At the DFT (PBEsol) level, CrMo8 in I4/mmm, tetragonal shows a N(E) within ~0.2 eV of EF of 0.629 states/eV per atom, a G_Hill of 122.2 GPa, a polycrystalline Young's modulus (Hill) of 319.8 GPa, an elastic modulus C11 of 486.8 GPa, an elastic modulus C12 of 171.5 GPa and an elastic modulus C13 of 175.8 GPa.
According to MS0, the (100) surface of MgLa2N2 in I4/mmm (9.3 Å film) has a N(E) within ~0.2 eV of EF of 0.476 states/eV per atom.
At the hybrid DFT (HSE06) level, the (0001) surface of Cu3In2 in P-3m1, trigonal (10.8 Å film) (remark: doubtful) shows a N(E) within ~0.2 eV of EF of 0.337 states/eV per atom.
At the DFT (PBEsol) level, the (110) surface of Fe8Ga in I4/mmm, tetragonal (6.0 Å film) shows a N(E) within ~0.2 eV of EF of 1.255 states/eV per atom, a spin polarisation of the electronic states near the Fermi level of -37.80 % and a maximum atom-resolved spin moment of 2.523 μB.
At the LDA+SOC level, a (111)-cut slab of In3Yb (about 8 Å thick, with Ga for the outermost In) (remark: doubtful) shows a N(E) within ~0.2 eV of EF of 1.569 states/eV per atom.
According to hybrid DFT (HSE06), the (10-10) surface of Co3CuNi3 in P6_3/m, hexagonal (11.3 Å film) (remark: doubtful: the cells may be in different spin or electronic states, so their differences needn't come from the stated change) has a N(E) within ~0.2 eV of EF of 0.210 states/eV per atom, a spin polarisation of the electronic states near the Fermi level of -5.17 % and a maximum atom-resolved spin moment of 2.209 μB.
According to HSE12, the (110) surface of AuCa3Pd2 in P4/mmm, tetragonal (4.9 Å film) has a N(E) within ~0.2 eV of EF of 0.374 states/eV per atom.
At the r2SCAN+rVV10 level, the (10-11) surface of YNi6Ge6 in P6/mmm (11.5 Å film) shows a N(E) within ~0.2 eV of EF of 0.616 states/eV per atom.
At the hybrid DFT (HSE06) level, the (100) surface of TbNi2B2C in I4/mmm (7.0 Å film) shows a N(E) within ~0.2 eV of EF of 0.309 states/eV per atom, a spin polarisation of the electronic states near the Fermi level of 2.92 % and a maximum atom-resolved spin moment of 5.982 μB.
At the WC level, the (10-10) surface of Al3Ca3Ge2Pd in P-62m, hexagonal (12.0 Å film) shows a N(E) within ~0.2 eV of EF of 0.543 states/eV per atom.
According to DFT (r2SCAN), AuCa4Pt in P4/mmm, tetragonal has a N(E) within ~0.2 eV of EF of 0.418 states/eV per atom.
At the DFT (PBEsol) level, the (100) surface of ZrTiPd in I4mm (7.9 Å film) shows a N(E) within ~0.2 eV of EF of 1.087 states/eV per atom.